Compound; Space group; Case; Theory; Remark; Result
Sn₃MnCs₂O₈; #160; Sn-119 Moessbauer spectrometry; r2SCAN; -; "δIS (Sn, rel. to CaSnO₃ or SnO₂) 0.30 mm/s; Sn quadrupole splitting -1.02 mm/s; EFG tensor eigenvalue Vzz for Sn 12.3 ×10²¹ V/m²; ηQ(Sn) 0.02"
Al₂Hf₃N; #213; -; r2SCAN; -; "average Bader charge of Hf 1.09 e; average Bader charge of Al -0.67 e; average Bader charge of N -1.92 e"
NiTaSi; #62; -; r2SCAN; -; electronic DOS at the Fermi energy 0.53 per eV per atom
IrNi₃Ca₂As₄; #115; -; r2SCAN; -; "G-modulus 44.1 GPa; modulus of elasticity in tension 118 GPa; negative ratio of transverse to axial strain 0.33; crystal density 7.51 g/cm^3; bulk modulus 116 GPa; universal anisotropy 0.16"
CsYGeCl6; P312; -; HSE06; -; "calculated minimum direct band gap 5.02 eV; bandgap calculated with spin–orbit coupling (SOC) 4.93 eV"
Hf3InC; Cmcm; -; r2SCAN; -; "carbon 2p occupation number per atom 3.3; carbon 2p band centre (filled states only, Fermi level at zero) -3.62 eV"
TiMn₃O₈; #166; -; r2SCAN+U+rVV10; -; "shortest Mn–O bond length 1.90 Å; shortest Ti–O bond length 1.96 Å"
C2H10Li2N2O8S2; C2/c; -; r2SCAN+rVV10; -; "hydrogen 1s occupation number per atom 0.6; H 1s-band center vs. VBM (occupied states) -5.82 eV; sulfur 3p occupation number per atom 1.2; S 3p-band center vs. VBM (occupied states) -5.76 eV"
NpSr₂Se₄; #55; -; HSE06; -; calculated minimum direct band gap 2.31 eV
BaMg2Pt3; P6/mmm; -; r2SCAN; -; "ε″ (interband, 3 eV) 8.6; ε″ (interband, 5 eV) 5.2"
CuNi₈Sc₃; #160; -; r2SCAN; -; "ε″ (interband, 0.5 eV) 100; ε″ (interband, 0.75 eV) 73; ε″ (interband, 1 eV) 41; ε″ (interband, 1.25 eV) 39; ε″ (interband, 1.5 eV) 36; ε″ (interband, 2 eV) 20"
Al₂₀Cr₂Yb; #227; -; r2SCAN; -; "C_abs/V of a small sphere in water (400–700 nm) 9.2 μm²/μm³; C_abs/V of a small sphere in water (700–1350 nm) 2.5 μm²/μm³"
PtIr₂W; #40; -; r2SCAN; -; "Re(ε) at 633 nm 15; imaginary part of the dielectric constant at a wavelength of 633 nm 32"
InAgBa₆; #139; -; r2SCAN; metallic, and in good metals electrons carry most of the heat; "B/G ratio 1.56; speed of longitudinal sound waves 2.41 km s⁻¹; shear sound velocity 1.42 km s⁻¹; mean acoustic wave velocity 1.57 km s⁻¹; θD 125 K; lower limit of lattice thermal conductivity 0.21 W m⁻¹ K⁻¹"
FrSeO₂F; #11; -; r2SCAN; -; electron effective mass 1.60 mₑ
Ti₄MgSe₈; #166; -; HSE06; -; calculated minimum direct band gap 0.16 eV